DFT results

formula, case, method, remark, internuclear separation at closest approach for E = 300 eV [Å], internuclear separation at closest approach for E = 1000 eV [Å]
an isolated pair of neutral Kr and Re atoms, "lowest electronic state found, head-on collision, by centre-of-mass energy", scalar-relativistic MP2, not checked against measurements, 0.935, 0.689